Computed values

At the ωB97X-D3(BJ) level, a gas-phase ligand-exchange intermediate (reactants WOF<sub>4</sub> + Al(CH<sub>3</sub>)<sub>2</sub>Cl, products WOClF<sub>3</sub> + Al(CH<sub>3</sub>)<sub>2</sub>F) (S = 0, new bonds formed and old bonds not yet broken) shows a W-F bond length (bond that breaks during the reaction) of 2.18 angstrom, a W–F Mayer BO (bond cleaved in the reaction) of 0.31, an Al-Cl bond length (bond that breaks during the reaction) of 2.39 angstrom, an Al–Cl Mayer BO (bond cleaved in the reaction) of 0.46, a r(W–Cl) for the bond made in the reaction of 2.43 angstrom and a Mayer bond order for the tungsten–chlorine bond established in the course of the reaction of 0.71.